KSbS2 (space group C2/c), (001) facet by r2SCAN+rVV10 => ionisation energy 4.9 eV